First-principles data

Calculations on MoW₂O₉ (space group Cmm2, No. 35) with r2SCAN yield a net magnetization of 0.0 μ_B/atom.
With r2SCAN, we obtain for ZnHgBa (space group Pnma, No. 62) a net magnetization of 0.0 μ_B/atom.
Calculations on GaPdTa (space group F4̄3m, No. 216) with r2SCAN yield a net magnetization of 0.0 μ_B/atom.
With r2SCAN, we obtain for Hg3O2Cl2 (space group I213) a net magnetization of 0.0 μ_B/atom.
With r2SCAN, we obtain for Ta3MnFe2 (space group P4/mmm) a net magnetization of 0.3 μ_B/atom.
With r2SCAN, we obtain for Zn₂Mn₂CsAs₃ (space group P4mm, No. 99) a net magnetization of 0.0 μ_B/atom.
Calculations on YKRb₂F₆ (space group R3, No. 146) with r2SCAN yield a net magnetization of 0.0 μ_B/atom.
Calculations on Tc₂Mg₃H₁₅ (space group R3, No. 146) with r2SCAN yield a net magnetization of 0.0 μ_B/atom.
Calculations on Ti₃ZrN₅ (space group Cm, No. 8) with r2SCAN yield a net magnetization of 0.0 μ_B/atom.
With HSE06, we obtain for ordered Ba₀.₅Sr₀.₅BiO₃ (space group R3, No. 146) a net magnetization of 0.0 μ_B/atom.
Calculations on Ba₃NiC₄N₂ (space group P2₁/m, No. 11) with PBE yield a net magnetization of 0.0 μ_B/atom.
Calculations on Mn₆Nb₆Ge (space group R3̄m, No. 166) with PBE yield a net magnetization of 0.0 μ_B/atom.
Calculations on CoO2 (space group Pnnm) with r2SCAN yield a net magnetization of 0.3 μ_B/atom.
Calculations on Mn5Ge3N8 (space group P1) with r2SCAN yield a net magnetization of 0.0 μ_B/atom.
With PBE, we obtain for WKF₇ (space group R3m, No. 160) a net magnetization of 0.0 μ_B/atom.
Calculations on γ-Ni₂SiO₄ with r²SCAN+U yield a net magnetization of 0.0 μ_B/atom.